First-principles data

crystal & symmetry & theory & result & lab value \\
\hline
MgYAu2 & P4/mmm & GGA-PBEsol & bulk modulus 89 GPa & - \\
S$_2$V & P$\bar{3}$m1 & r²SCAN+rVV10 & volume 17.1 Å³ per atom & - \\
MnNa$_2$Se$_4$Sn & I$\bar{4}$ & DFT-LDA & largest spin moment on one atom 3.876 μB & - \\
Ge$_2$U & Cmmm & TASK & net moment 0.73 μB per atom & saturation moment per atom 0.467 μB \\